Simulation summary

YAu2 (I4/mmm) | r²SCAN | percent change in lattice parameter a per 1% change in volume: 0.40 | Δc/c (%) per 1% ΔV/V: 0.20
Ti3O5 (trititanium pentoxide) (C2/m) | r²SCAN+U | percent change in lattice parameter a per 1% change in volume: 0.46 | percentage b-axis strain at 1% volumetric strain: 0.16 | Δc/c (%) per 1% ΔV/V: 0.38
A-type dysprosia | r²SCAN | percent change in lattice parameter a per 1% change in volume: 0.22 | Δc/c (%) per 1% ΔV/V: 0.56
Ba2CuO3 (Immm) | r²SCAN | percent change in lattice parameter a per 1% change in volume: 0.39 | percentage b-axis strain at 1% volumetric strain: 0.33 | Δc/c (%) per 1% ΔV/V: 0.28
Sb4Te3 (R-3m) | r²SCAN+rVV10 | percent change in lattice parameter a per 1% change in volume: 0.13 | Δc/c (%) per 1% ΔV/V: 0.74
hexagonal Ga2S3 (P61) | r²SCAN | percent change in lattice parameter a per 1% change in volume: 0.41 | Δc/c (%) per 1% ΔV/V: 0.18
Zr9Mo4Co (P63/mmc) | r²SCAN | percent change in lattice parameter a per 1% change in volume: 0.34 | Δc/c (%) per 1% ΔV/V: 0.32
GaTe (gallium(II) telluride) (R3m) | r²SCAN+rVV10 | percent change in lattice parameter a per 1% change in volume: 0.15 | Δc/c (%) per 1% ΔV/V: 0.69
τ-MnAl (P4/mmm) | r²SCAN | percent change in lattice parameter a per 1% change in volume: 0.24 | Δc/c (%) per 1% ΔV/V: 0.52
YNiAl2 (Cmcm) | r²SCAN | percent change in lattice parameter a per 1% change in volume: 0.23 | percentage b-axis strain at 1% volumetric strain: 0.46 | Δc/c (%) per 1% ΔV/V: 0.31
V3B4 (Immm) | r²SCAN | percent change in lattice parameter a per 1% change in volume: 0.30 | percentage b-axis strain at 1% volumetric strain: 0.40 | Δc/c (%) per 1% ΔV/V: 0.30
Nb2V2C3 (C2/m) | r²SCAN | percent change in lattice parameter a per 1% change in volume: 0.29 | percentage b-axis strain at 1% volumetric strain: 0.33 | Δc/c (%) per 1% ΔV/V: 0.38
Sc8N5 (R-3m) | r²SCAN | percent change in lattice parameter a per 1% change in volume: 0.29 | Δc/c (%) per 1% ΔV/V: 0.43
BiS2 (bismuth disulfide) (C2/m) | r²SCAN+rVV10 | percent change in lattice parameter a per 1% change in volume: 0.10 | percentage b-axis strain at 1% volumetric strain: 0.22 | Δc/c (%) per 1% ΔV/V: 0.53
β-berlinite (aluminium phosphate) | r²SCAN | percent change in lattice parameter a per 1% change in volume: 0.38 | Δc/c (%) per 1% ΔV/V: 0.23
CuSe2O5 (copper diselenite) (C2/c) | r²SCAN+rVV10 | percent change in lattice parameter a per 1% change in volume: 0.28 | percentage b-axis strain at 1% volumetric strain: 0.34 | Δc/c (%) per 1% ΔV/V: 0.26
SrCa4O5 (C2/m) | r²SCAN | percent change in lattice parameter a per 1% change in volume: 0.33 | percentage b-axis strain at 1% volumetric strain: 0.34 | Δc/c (%) per 1% ΔV/V: 0.33
Fe2Co3Ge (P-3m1) | r²SCAN | percent change in lattice parameter a per 1% change in volume: 0.33 | Δc/c (%) per 1% ΔV/V: 0.35
PbS (lead(II) sulfide) (Cmcm) | r²SCAN+rVV10 | percent change in lattice parameter a per 1% change in volume: 0.28 | percentage b-axis strain at 1% volumetric strain: 0.58 | Δc/c (%) per 1% ΔV/V: 0.14
BaGdO3 (Imma) | r²SCAN | percent change in lattice parameter a per 1% change in volume: 0.37 | percentage b-axis strain at 1% volumetric strain: 0.39 | Δc/c (%) per 1% ΔV/V: 0.25
Cu2ZnSiSe4 (copper zinc silicon selenide) (Pmn21) | r²SCAN | percent change in lattice parameter a per 1% change in volume: 0.36 | percentage b-axis strain at 1% volumetric strain: 0.35 | Δc/c (%) per 1% ΔV/V: 0.29
Ca2V2O7(O2) (C2/c) | r²SCAN | percent change in lattice parameter a per 1% change in volume: 0.44 | percentage b-axis strain at 1% volumetric strain: 0.15 | Δc/c (%) per 1% ΔV/V: 0.55
Mg2SnSiAs4 (I-4) | r²SCAN+rVV10 | percent change in lattice parameter a per 1% change in volume: 0.30 | Δc/c (%) per 1% ΔV/V: 0.39
Ba3Hf2O7 (I4/mmm) | r²SCAN | percent change in lattice parameter a per 1% change in volume: 0.31 | Δc/c (%) per 1% ΔV/V: 0.39